DFT results

| formula | system | method | remark | result |
|---|---|---|---|---|
| decomposition of chemisorbed or physisorbed CHOH to surface-bound COH and H on Al/Sc-terminated Al3Sc(111) | - | optB88-vdW//rev-vdW-DF2 | not checked against measurements | ΔE of reaction with adsorbates at infinite separation 0.51 eV |
| bare Ru(0001) | etch step ClF3(g) → Cl (on 3 Ru) + F (on 2 Ru) + 2 F (each on 3 Ru) (ClF3 breaking its Cl-F bond), 1.01 nm² cell | RPBE//r2SCAN+rVV10 | not checked against measurements | product energy with respect to the separated reactants -7.91 eV |
| surface reaction RhCl(ads) + H(ads) → Rh(ads) + HCl(ads) on Rh(111) | - | optB88-vdW//rev-vdW-DF2 | this method puts whole depositions too far uphill | ΔE of reaction with adsorbates at infinite separation 1.47 eV |
| hydroxylated m-ZrO2(-111) slab carrying 4.5 bridging OH per nm² | reaction O-H* + Hf(MeCp)2Me2 → O-Hf(MeCp)2Me* + CH4 (Hf(MeCp)2Me2 = dimethylbis(methylcyclopentadienyl)hafnium), lateral cell area: 1.33 nm² | rev-vdW-DF2//r2SCAN+rVV10 | not checked against measurements | E(adsorbed products) − E(separated reactants) -2.46 eV; overall energy change of reaction from isolated reactants to isolated products -2.40 eV; reaction energy for desorption of the gaseous product 0.05 eV |
| the reaction SiH2I2* → SiHI2* + H* on Ni/Si-terminated NiSi(010) (axes b < a < c) | - | RPBE//rev-vdW-DF2 | not checked against measurements; a bond is so stretched that an adsorbate may be little more than its pieces | ΔE of reaction with adsorbates at infinite separation -0.43 eV |
| reaction RuH* + H* → Ru* + H2* on Ru/Si-terminated CsCl-type RuSi(110) | - | RPBE//rev-vdW-DF2 | this method puts whole depositions too far uphill | ΔE of reaction with adsorbates at infinite separation 0.28 eV |
| amorphous SiO2 with 4.1×10¹⁴ OH/cm² | reaction O-[C3H9Si]* + Ru(EtCp)2 → O-Ru(EtCp)* + [C3H9Si]EtCp (Ru(EtCp)2 = bis(ethylcyclopentadienyl)ruthenium) at a full inhibitor layer of hexamethyldisilazane (bound by SiMe3(NHSiMe3) + H* → SiC3H9* + SiC3H11N; 2.8 per nm²), less one molecule per cell,, lateral cell area: 1.45 nm² | ωB97M-V//r2SCAN+rVV10 | not checked against measurements; one patch of a glass that a learned potential made; the separated products may be too high; the slab has a lower form | overall energy change of reaction from isolated reactants to isolated products 3.63 eV |
| amorphous Ta2O5 with 4.7×10¹⁴ OH/cm² | reaction O-H* + Ru(tmm)(CO)3 → O-Ru(CO)3(tmm·H)* (Ru(tmm)(CO)3 = tricarbonyl(trimethylenemethane)ruthenium) at a full inhibitor layer of trimethoxy(propyl)silane (bound by Si(nPr)(OMe)3 + H* → SiC5H13O2* + CH4O; 1.6 per nm²), lateral cell area: 1.27 nm² | r2SCAN+rVV10 | not checked against measurements; one patch of a glass that a learned potential made; the slab has a lower form | E(adsorbed products) − E(separated reactants) -0.66 eV |
| I loss from cyclic C(CH2CH3)(SiI2)CHCHCHCH* to cyclic C(CH2CH3)(SiI)CHCHCHCH* and adsorbed I on Si-terminated NiSi2(111) | - | r2SCAN+rVV10//rev-vdW-DF2 | not checked against measurements | ΔE of reaction with adsorbates at infinite separation -0.57 eV |
| surface reaction N2H4* + I* ⟶ NH2NH* + HI* on the Mo(111) slab | - | r2SCAN+rVV10//rev-vdW-DF2 | not checked against measurements | ΔE of reaction with adsorbates at infinite separation 1.39 eV |
| amorphous HfO2 with 6.7×10¹⁴ OH/cm² | reaction O-H* + HfCp(NMe2)3 → O-Hf(C5H5)(NMe2)2* + HNMe2 (HfCp(NMe2)3 = (cyclopentadienyl)tris(dimethylamido)hafnium) at a full inhibitor layer of methanethiol (bound by MeSH + OH* → CH3S* + H2O; 3.3 per nm²), lateral cell area: 1.19 nm² | optB88-vdW//r2SCAN+rVV10 | not checked against measurements; one patch of a glass that a learned potential made | overall energy change of reaction from isolated reactants to isolated products -0.61 eV |
| dissociation of adsorbed SiH3Br into adsorbed SiH2Br and H on W(110) | - | r2SCAN+rVV10//rev-vdW-DF2 | not checked against measurements | ΔE of reaction with adsorbates at infinite separation -0.45 eV |
| amorphous Al2O3 with 7.2 OH per nm² | reaction OH* + nPrCOOH → C4H7O2* + H2O (nPrCOOH = butanoic acid), 1.11 nm² cell | HSE06-D3(BJ)//r2SCAN+rVV10 | not checked against measurements; one patch of a glass that a learned potential made; other bonds change too; the slab has a lower form | overall energy change of reaction from isolated reactants to isolated products -0.86 eV; reaction energy for desorption of the gaseous product 0.21 eV |
| surface reaction COH* → CO* + H* on the Si-terminated IrSi(011) surface (axes b < a < c) | - | RPBE//rev-vdW-DF2 | not checked against measurements | ΔE of reaction with adsorbates at infinite separation -0.98 eV |
| CH3Br(ads) → CH3(ads) + Br(ads) on Al-terminated Al3Ti(110) | - | optB88-vdW//rev-vdW-DF2 | not checked against measurements | ΔE of reaction with adsorbates at infinite separation -1.47 eV |
| reaction Si2H6* → 2 SiH3* on Mo/Si-terminated tetragonal MoSi2(110) | - | r2SCAN+rVV10//rev-vdW-DF2 | not checked against measurements; an adsorbate has partly split | ΔE of reaction with adsorbates at infinite separation 0.10 eV |